Simulation summary

Au3Ge in Pmmn by DFT (r2SCAN) → computed electronic band gap E_g with SOC included 0.00 eV